| crystal | space group | method | calculated Eg [eV] |
|---|---|---|---|
| Ce3O8Zr | #123 | PBEsol | 1.92 |